Computed values

[MACE-MPA-0 (machine-learned potential)] InAl4NAs4 (space group Imm2): formation enthalpy = -0.41 eV atom⁻¹
[SevenNet-0 (machine-learned potential)] CsYS2O8 (space group P-3m1): formation enthalpy = -2.15 eV atom⁻¹